Crystal	Symmetry	Functional	Drude plasma energy ħΩ_p [eV]	rms Fermi velocity ⟨v_F²⟩^(1/2) [×10⁵ m/s]	Bulk resistivity × electron mean free path [×10⁻¹⁶ Ω m²]	Minimum plasma frequency [eV]	ωp,max [eV]	Resistivity × MFP along the best axis [×10⁻¹⁶ Ω m²]
AuSn4Te2Se	P2/m	r2SCAN+rVV10	5.07	8.93	18.6	4.87	5.35	16.7